Computed values

Within r2SCAN, Pb3Sr9N2 [P-3m1] is found to have a mean Bader charge (Sr) of 1.26 e, a mean Bader charge (Pb) of -2.31 e and a mean Bader charge (N) of -2.01 e.

TaCs2I4Br2 [C2/m] was studied in r2SCAN+rVV10, where its mean Bader charge (Cs) equals 0.83 e, its mean Bader charge (Ta) equals 1.86 e, its mean Bader charge (I) equals -0.58 e and its mean Bader charge (Br) equals -0.60 e.

La3Rh2In4 [P-6] was studied in r2SCAN, where its mean Bader charge (La) equals 1.36 e, its mean Bader charge (Rh) equals -1.32 e and its mean Bader charge (In) equals -0.36 e.

Within r2SCAN, Lu2EuF8 [C2/m] is found to have a mean Bader charge (Eu) of 1.74 e, a mean Bader charge (Lu) of 2.37 e and a mean Bader charge (F) of -0.81 e.